C7H3ClN2O2 (P-1) (at 6 GPa) was studied in HSE06+D3(BJ), where its calculated smallest direct gap equals 3.454 eV.